DFT results

When a free-standing (001) film of 6 cation layers cut from antipolar orthorhombic (Pbca) Hf0.5Zr0.5O2 (indexed on a 10.0 × 5.2 × 5.1 Å cell, Hf and Zr in alternate planes, with 2 × (O replaced by 2 F) on each face per 53 Å² cell) is calculated with PBEsol on r2SCAN+rVV10 geometries (remark: not checked against measurements), the surface energy (mean of both faces, relative to the crystal and free HF and H2O at 0 K) is 0.0 J/m2, the energy relative to the bulk monoclinic (P21/c) phase and free HF and H2O at 0 K is 44.3 meV per cation, the energy of the crystal that it was cut from relative to the bulk monoclinic (P21/c) phase is 41.1 meV per cation and the magnitude of the difference between its faces' vacuum levels is 0.01 eV.

When a free-standing (101) film of 6 cation layers cut from rutile (P42/mnm) GeO2 (2×1 cell, with 2 HF taken up on each face per 46 Å² cell) is calculated with LDA on r2SCAN+rVV10 geometries (remark: not checked against measurements), the surface energy (mean of both faces, relative to the crystal and free HF at 0 K) is 0.4 J/m2, the energy relative to the bulk rutile (P42/mnm) phase and free HF at 0 K is 89.3 meV per cation and the energy change from the bare film (per HF taken up, negative if favorable) is -2.274 eV.

When a cubic ZrO2 (111) slab model (space group P-43m, 5 cation layers, no substrate) (at -4.5% biaxial strain, bare, held to its symmetry) is calculated with one-shot HSE06 on r2SCAN+rVV10 orbitals and geometries (remark: not checked against measurements; keeps its phase only while its symmetry is held), the surface energy (mean of both faces, relative to the equally strained crystal) is 0.7 J/m2 and the energy relative to the bulk monoclinic (P21/c) phase without strain is 400.4 meV per cation.